Computed values

DFT-r2SCAN predicts that Ta solute atom in the Σ9 (221)/[1-10] symmetric tilt GB of face-centred cubic Cu (substituting on the most compressed Cu site, one solute atom per 0.77 nm²) (remark: this method missed its lab check) has a dopant or impurity segregation energy, bulk Cu substitutional site as zero (negative if trapped) of -0.06 eV.